Compound; Case; Method; Remark; Ionisation energy [eV]
Bi2Sb2SeTe5; sheet, +1.5% uniaxial strain along a shortest lattice vector; HSE06+D3(BJ); -; 5.42
SnSb2Te4; sheet, +1.2% biaxial strain in its plane; HSE06; -; 5.26
GeSb2S4; 2D sheet; r2SCAN; doubtful; 5.12
lead monoxide; 2D sheet, ε_biax = +1% in plane; TPSS; -; 4.48
PtSSe; sheet; MS2; doubtful; 6.56
GeI2; sheet; r2SCAN; -; 6.10
HfSTe; sheet; r²SCAN+D3(BJ)-ATM; -; 4.82
Sn2CO2; 2D sheet; PBEsol; -; 7.18